Calculated properties

With DFT-r2SCAN, we obtain for orthorhombic HgAlF$_{5}$ [Immm] an electron effective mass along the a axis of 0.59 m0, an effective mass of electrons along the crystallographic c axis of 0.60 m0 and a m$_{e}$* along b of 0.66 m0.
With DFT-r2SCAN, we obtain for tetragonal LaRhGeO [P4/nmm] a worst-axis resistivity scaling figure of merit ρ$_{0}$ × λ of 122 ×10⁻¹⁶ Ω m².
With r²SCAN+rVV10, we obtain for monoclinic BaGa$_{2}$As$_{2}$ [P2/m] a valence-band separation E$_{v1}$ − E$_{v2}$ of 0.54 eV.
With DFT-r2SCAN, we obtain for hexagonal BaZn$_{3}$In$_{2}$O$_{7}$ [P6$_{3}$mc] a Ba 5p PDOS per atom integrated over occupied states of 5.9, an occupied Ba 5p band center relative to the valence band maximum of -11.60 eV, a Zn 3d PDOS per atom integrated over occupied states of 9.9, an occupied Zn 3d band center relative to the valence band maximum of -4.45 eV, an In 5s PDOS per atom integrated over occupied states of 0.5 and an occupied In 5s band center relative to the valence band maximum of -5.06 eV.